DFT results

DFT-r2SCAN predicts that Fe5B3 (I4/mcm, no. 140) has an energy relative to competing phases of 12 meV/atom and a Fermi-level density of states of 0.46 per eV per atom.
DFT-r2SCAN predicts that BiRuO4 (Fdd2, no. 43) has a calculated Eg of 0.0 eV.
r²SCAN+U gives Li36Ni9Ge2O31 (C2, no. 5) a heat of formation of -1.8 eV atom⁻¹.
r²SCAN+U gives Cu2FeF6 (Pnnn) an average volume per atom of 13 A^3/atom.